According to PBEsol+DMFT, Co4Ni6CuRu (space group I4/mmm) has a largest paramagnetic-state d-shell local moment at long times of 1.185 μ_B, a maximum equal-time d-shell moment of 1.721 μ_B and a ratio of the quasiparticle effective mass to the band mass of 2.516.
At the PBEsol+DMFT level, an ultrathin sheet of CoSb2F12 (space group P-1) (2 monolayers) shows a largest paramagnetic-state d-shell local moment at long times of 2.929 μ_B and a maximum equal-time d-shell moment of 2.942 μ_B.
At the PBEsol+DMFT level, Zr2Mn3Ge4 (space group Fmmm) shows a largest paramagnetic-state d-shell local moment at long times of 2.191 μ_B and a maximum equal-time d-shell moment of 2.756 μ_B.
At the PBEsol+DMFT level, CuFeSb (space group R3m) shows a largest paramagnetic-state d-shell local moment at long times of 2.520 μ_B and a maximum equal-time d-shell moment of 2.716 μ_B.
According to PBEsol+DMFT, Fe3Ge (space group Cmcm) has a largest paramagnetic-state d-shell local moment at long times of 1.385 μ_B, a maximum equal-time d-shell moment of 2.138 μ_B and a ratio of the quasiparticle effective mass to the band mass of 3.430.
According to PBEsol+DMFT, a Ga atom occupying a vanadium lattice site (next to 6 Se) in Hf3V2Se9Te (space group P3m1) (1/6 substitution) has a largest paramagnetic-state d-shell local moment at long times of 1.271 μ_B and a maximum equal-time d-shell moment of 2.168 μ_B.
According to PBEsol+DMFT, Fe6Cr2MoMn3 (space group Immm) has a largest paramagnetic-state d-shell local moment at long times of 2.795 μ_B and a maximum equal-time d-shell moment of 3.155 μ_B.
According to PBEsol+DMFT, a Sb atom occupying a Se lattice site (next to 3 Ta) in TaMoS3Se (space group P3m1) (1/6 substitution) has a largest paramagnetic-state d-shell local moment at long times of 0.083 μ_B and a maximum equal-time d-shell moment of 1.745 μ_B.
At the PBEsol+DMFT level, the (100) surface of RuIrO4 (space group I41md) (9.5-Å-thick slab) shows a largest paramagnetic-state d-shell local moment at long times of 1.284 μ_B and a maximum equal-time d-shell moment of 2.009 μ_B.
According to PBEsol+DMFT, NbW4 (space group C2/m) has a largest paramagnetic-state d-shell local moment at long times of 0.067 μ_B, a maximum equal-time d-shell moment of 1.699 μ_B and a ratio of the quasiparticle effective mass to the band mass of 1.017.
According to PBEsol+DMFT, a Na atom occupying a Nb lattice site in cubic perovskite BaNbO3 (space group Pm-3m) (1/8 substitution) has a largest paramagnetic-state d-shell local moment at long times of 0.183 μ_B and a maximum equal-time d-shell moment of 1.434 μ_B.
According to PBEsol+DMFT, a neutral Ga-on-Fe antisite defect in CrFe2GaC (space group P4/mmm) (30 atoms per supercell) has a largest paramagnetic-state d-shell local moment at long times of 1.244 μ_B and a maximum equal-time d-shell moment of 2.308 μ_B.
At the PBEsol+DMFT level, a Fe atom occupying a Ge lattice site in orthorhombic CuGeO3 (1/6 substitution) (remark: not the ground state) shows a largest paramagnetic-state d-shell local moment at long times of 4.383 μ_B and a maximum equal-time d-shell moment of 4.460 μ_B.
At the PBEsol+DMFT level, Ta2VO6 (space group P-31m) shows a largest paramagnetic-state d-shell local moment at long times of 2.955 μ_B and a maximum equal-time d-shell moment of 3.030 μ_B.
At the PBEsol+DMFT level, the (10-11) surface of Ti2Pd2Sn (space group R-3m) (7.4-Å-thick slab) shows a largest paramagnetic-state d-shell local moment at long times of 0.963 μ_B, a maximum equal-time d-shell moment of 1.854 μ_B and a ratio of the quasiparticle effective mass to the band mass of 1.823.
According to PBEsol+DMFT, ordered Ta0.25Nb0.75FeCoGa (space group P-43m) has a largest paramagnetic-state d-shell local moment at long times of 0.587 μ_B, a maximum equal-time d-shell moment of 1.769 μ_B and a ratio of the quasiparticle effective mass to the band mass of 1.869.